At the r2SCAN+rVV10 level, InGeS3 (space group P-31m) shows a number of electrons in occupied 3p states per S atom of 4.5 and a band center ε_3p − E_VBM of occupied S states of -2.51 eV.

According to DFT-r2SCAN, Al2Ga5Mg5 (space group C2/m) has a number of electrons in occupied 4s states per Ga atom of 1.4, an E_F-referenced center of mass of the occupied Ga 4s partial DOS of -6.08 eV, a number of electrons in occupied 4p states per Ga atom of 2.7, an E_F-referenced center of mass of the occupied Ga 4p partial DOS of -3.11 eV, a number of electrons in occupied 3p states per Al atom of 2.5 and an E_F-referenced center of mass of the occupied Al 3p partial DOS of -4.01 eV.

According to DFT-r2SCAN, Cu2Ni3Sc (space group P6/mmm) has a number of electrons in occupied 3d states per Sc atom of 1.8, an E_F-referenced center of mass of the occupied Sc 3d partial DOS of -2.62 eV, a number of electrons in occupied 3d states per Ni atom of 8.9, an E_F-referenced center of mass of the occupied Ni 3d partial DOS of -1.80 eV, a number of electrons in occupied 3d states per Cu atom of 9.7 and an E_F-referenced center of mass of the occupied Cu 3d partial DOS of -3.51 eV.

At the DFT-r2SCAN level, VFeZn (space group P3m1) shows a number of electrons in occupied 3d states per V atom of 4.1, an E_F-referenced center of mass of the occupied V 3d partial DOS of -1.73 eV, a number of electrons in occupied 3d states per Fe atom of 6.8, an E_F-referenced center of mass of the occupied Fe 3d partial DOS of -2.52 eV, a number of electrons in occupied 3d states per Zn atom of 9.9 and an E_F-referenced center of mass of the occupied Zn 3d partial DOS of -7.45 eV.